Calculated properties

ordered Si0.25Ge0.75S2 in C2, #5
functional: SevenNet-l3i5 (machine-learned potential)
formation energy: -0.35 eV per atom

CrF2O3Ti in Cmcm, #63
functional: r2SCAN meta-GGA
magnetic moment per atom: 0.29 μB per atom